Simulation summary

Q: What does HSE give for cubic perovskite ZrSrO3?
A: The theoretical direct band gap is 5.27 eV.